- InGaZnO4 with an amorphous structure, O atom (bonded to 2 In, 1 Ga and 1 Zn; 3.15 Å from the defect) at an O vacancy holding two H (charge +2; as one H on metal and a hydroxyl; the missing O was bonded to 3 In and 1 Ga; nearest metals In at 2.1 Å, In at 2.2 Å, Ga at 2.3 Å, In at 2.4 Å and Ga at 3.4 Å): LAK on r2SCAN geometries (remark: such values missed their lab check; a learned potential made the glass) quadrupole coupling C_Q of ¹⁷O -1.36 MHz